{"formula": "trigonal ordered Ga0.5In0.5Sb", "sg": "No. 156", "xc": "MACE-MPA-0 (machine-learned potential)", "volume [Å³/atom]": 33}
{"formula": "orthorhombic NbTa5C6", "sg": "No. 47", "case": "Mo-for-Ta substitution (MoTa) (site 3 of 3), 20% Mo doping", "xc": "PW91", "density of states within about 0.4 eV of the Fermi level [states/eV per atom]": 0.383}
{"formula": "theta-aluminum(III) oxide", "case": "neutral O vacancy defect (VO) (site 3 of 3), 30-atom supercell", "xc": "r²SCAN", "mean outward shift of the defect site's first shell of neighbours [Å]": -0.054, "largest shift of a host atom [Å]": 0.203}
{"formula": "BP (boron monophosphide)", "case": "2D sheet", "xc": "PBEsol", "mean in-plane Young's modulus of the sheet [N/m]": 136.1}
{"formula": "WMoSe3Te", "sg": "Pmn21", "xc": "PET-OMAD-S+D3(BJ) (machine-learned potential)", "remark": "without LO-TO splitting", "highest zone-center phonon [cm-1]": 330}
{"formula": "tetragonal TiZrHfGeO8", "sg": "No. 82", "xc": "SevenNet-l3i5 (machine-learned potential)", "formation energy [eV/atom]": -2.9}
{"formula": "rhombohedral Ba2N (dibarium nitride)", "sg": "No. 166", "case": "(11-20) face, 3.9 Å slab", "xc": "r²SCAN", "mean distance to the nearest neighbour [Å]": 2.495, "distance between the film's outermost nuclei [Å]": 2.311, "shortest distance between two atoms [Å]": 2.495}
{"formula": "tetragonal Pb2HfBa3O9", "sg": "No. 123", "xc": "r²SCAN", "lattice constant a [Å]": 4.249, "lattice constant c [Å]": 12.74}
{"formula": "monoclinic ordered WSe1.5S0.5", "sg": "No. 8", "case": "2D sheet, 2 layers thick", "xc": "PBE+D3(BJ)", "computed band gap [eV]": 1.2}
{"formula": "Ag4Br3Cl", "sg": "P-43m", "xc": "r²SCAN+D3(BJ)", "computed band gap [eV]": 1.5}
{"formula": "hexagonal GaLiHf(11-20) slab", "sg": "No. 187", "case": "6.6 Å slab", "xc": "PBE", "surface energy [J/m2]": 1.4}
{"formula": "CoAgAl4", "sg": "R-3m", "case": "(11-20) surface, 6.2 Å film", "xc": "AM05", "density of states within about 0.2 eV of the Fermi level [states/eV per atom]": 0.605}
{"formula": "rhombohedral SiC (carborundum)", "sg": "No. 160", "case": "neutral C vacancy defect (VC), biaxial ε_∥ = +2% on (111), 54 atoms/cell", "xc": "PBEsol", "mean outward shift of the defect site's first shell of neighbours [Å]": -0.009, "largest shift of a host atom [Å]": 0.186}
{"formula": "hexagonal W3Nb2C2N3", "sg": "No. 187", "case": "B-for-C substitution (BC), sublattice concentration 1/8", "xc": "PBE", "substitution energy [eV]": 0.2}
{"formula": "monoclinic ordered PtS0.2Se1.4Te0.4", "sg": "No. 8", "xc": "PBE+D3(BJ)", "lattice constant a [Å]": 20.64, "lattice constant b [Å]": 3.812, "lattice constant c [Å]": 8.235, "β of the conventional cell [°]": 108.2}
{"formula": "In4CN3", "sg": "Pm-3m", "xc": "PBEsol", "density of states within about 0.4 eV of the Fermi level [states/eV per atom]": 0.312}